HISS run on near-interfacial V_O defect with one F atom added, a-ZrO₂ on a-Al₂O₃, 0.1 Å into the amorphous Al2O3 from interface 1 (remark: one site in one model; shallow levels aren't counted) finished: stable charge state at the a-ZrO₂ VBM = 3 e, stable charge state at the CBM of amorphous ZrO₂ = 0.00 e